r2SCAN+U+rVV10 predicts that MnNa2Cl5 [Cmcm, #63] has a volume of 25.6 Å³/atom.
DFT-r2SCAN predicts that SrAu3Ga [I4mm] has a volume of 22.3 Å³/atom.